First-principles data

According to r²SCAN, AlMn₅Si₄ [No. 123] has a DOS within ~0.2 eV of EF of 0.422 states/eV per atom and a maximum local spin moment of 2.673 μ_B. According to r²SCAN, AuIn [No. 62] (+3.6% strain applied along the [100] axis) has a DOS within ~0.2 eV of EF of 0.304 states/eV per atom and a uniaxial normal stress (compression negative) of 0.388 GPa.